Simulation summary

formula; symmetry; case; observed; method; remark; mean electron effective mass [m_e]
ordered Si₀.₃Ge₀.₇; R3m; -; -; SCAN; doubtful; 0.26
ordered In₀.₅Ga₀.₅S; -; nanosheet; -; RPBE; -; 0.23
BaPbSn₂O₆; Amm2; biaxial ε_∥ = +1%, (001) plane; -; r2SCAN meta-GGA; -; 0.25
RbCaI3; Pnma; -; -; revPBE; -; 0.77
CrI₂; P2₁; under uniaxial strain of -3% in the [100] direction; -; PBE+D3(BJ); doubtful: the gap is so narrow that the bands may be inverted; 0.89
Al7As4Sb3; R3m; +1% biaxial strain in the (0001) plane, other dimensions held; -; DFT-LDA; -; 0.10
ordered Hf₀.₇₅Ti₀.₂₅O₂; Pmm2; -; -; r2SCAN meta-GGA; doubtful; 3.36
YScIn2N4; Pmm2; -0.8% uniaxial strain along [100]; -; DFT (PBE); -; 0.21
cubic SrTiO3; Pm-3m; +2.4% uniaxial strain along [110], other dimensions held; SrTiO3 (Pm-3m): electron mass 1.3 m_e (density-of-states, degenerate n-type, Schottky barrier tunnelling); DFT (PBE); -; 0.59
ordered Ge₀.₄Si₀.₆; Cm; 2 GPa; -; DFT (PBE); -; 0.24
Y₃Sc₂GaN₆; P3m1; -; -; DFT (PBE); -; 0.25
Mg₃Cd₄HgS₈; Pm; -; -; DFT-LDA; -; 0.16